DFT results

Formula	Symmetry	Case	Theory	Remark	γ_surf [J/m2]
TiTaMo₂	Cmcm	(001)-oriented surface, thickness t = 9.0 Å	DFT-HSE06	doubtful: it includes the strain energy of another functional's geometry	2.50
Mg₂SeTe	P4/mmm	(110)-oriented surface, thickness t = 17.1 Å	DFT-r2SCAN	-	0.23